DFT results

* TlPu2O2 in I4/mmm, #139: r²SCAN magnetic moment 0.00 μ_B/atom
* Ag3Mg2RuO6 in C2/m: r²SCAN average volume of silver atoms by Bader partitioning 16.4 Å3, average volume of magnesium atoms by Bader partitioning 4.5 Å3, average volume of ruthenium atoms by Bader partitioning 9.7 Å3, average volume of oxygen atoms by Bader partitioning 12.0 Å3
* La3CoSb in Pm-3m, #221: r2SCAN+rVV10 color coordinate L* 71, a* (CIELAB colour) -2, CIE b* -2, CIELAB chroma 3
* TlYVCl6 in P-31c, #163: r2SCAN+U+rVV10 formation energy from the elements -1.95 eV/atom
* LaScAgZn in F-43m: r²SCAN C11 87.2 GPa, C12 53.1 GPa, C44 21.7 GPa
* C12H9BBr6MoN4O2 in P-1, #2: r2SCAN+rVV10 number of electrons in occupied 4p states per Br atom 4.9, occupied Br 4p band center relative to the valence band maximum -3.34 eV
* ζ-V4C3: r²SCAN average volume of vanadium atoms by Bader partitioning 9.2 Å3, average volume of carbon atoms by Bader partitioning 10.5 Å3
* KPaCl6 in C2/m, #12: r2SCAN+rVV10 number of electrons in occupied 3p states per K atom 6.0, occupied K 3p band center relative to the valence band maximum -11.59 eV, number of electrons in occupied 6d states per Pa atom 2.5, number of electrons in occupied 5f states per Pa atom 1.6, occupied Pa 5f band center relative to the valence band maximum -1.11 eV, number of electrons in occupied 3p states per Cl atom 5.3
* Y6GaAl2 in Immm, #71: r²SCAN number of electrons in occupied 3p states per Al atom 2.5, DOS-weighted average of E − EF over occupied Al 3p states -1.60 eV
* HfTi2Ni9 in P4/mmm, #123: r²SCAN N(EF) with SOC 0.16 per eV per atom, spin-orbit-corrected cohesive energy E_coh 5.15 eV/atom
* Y4RuIr2 in R-3m, #166: r²SCAN average volume of yttrium atoms by Bader partitioning 15.8 Å3, average volume of ruthenium atoms by Bader partitioning 23.8 Å3, average volume of iridium atoms by Bader partitioning 34.5 Å3
* BaMg3(CO3)4 in R32, #155: r²SCAN bulk elastic modulus 98 GPa
* KV2IO8 in C2/m, #12: r2SCAN shifted to the HSE06 gap calculated absorption edge offset above Eg 0.45 eV, photon energy at which the direct absorption coefficient reaches 10 μm⁻¹ 2.99 eV, direct-transition absorption coefficient α(589 nm) 0.00 per μm, theoretical maximum power conversion efficiency of a 0.5 μm thick solar cell from direct absorption 4.2 %
* HgMnTc2O8 in P-3m1: r2SCAN+U+rVV10 energy above the convex hull 55 meV/atom, theoretical density 4.38 g/cc, DFT+SOC formation energy -1.481 eV/atom
* Ca3Ir4Sn4 in I-43m: r²SCAN (remark: metallic, and in good metals electrons carry most of the heat) ratio of bulk to shear moduli (K/G) 3.90, longitudinal speed of sound 4.11 km s⁻¹, sound velocity vT (shear mode) 1.80 km s⁻¹, mean sound velocity vm 2.03 km s⁻¹, θ_Debye 211 K, amorphous limit of the lattice thermal conductivity 0.53 W m⁻¹ K⁻¹
* Pt2In14Ga3O8F15 in R-3, #148: r2SCAN + SOC r2SCAN-calculated gap including spin-orbit effects 2.47 eV